When Li7Bi2S3Br7 (P3m1) is calculated with DFT-HSE06, the calculated VBM–CBM gap is 0.77 eV.

When Co4YB4 (P42/nmc, No. 137) is calculated with DFT-PBE, the incompressibility is 232 GPa.

We ran r²SCAN+rVV10 on NaSbTeSe (Pm, No. 6) and found that its volume is 29.7 A^3/atom.

When MoWF6 (P4/mmm, No. 123) (transition: Néel) is calculated with r²SCAN+U fit to orders, Monte Carlo, the Néel temperature T_N from a fit to the energies of magnetic orderings is 295 K.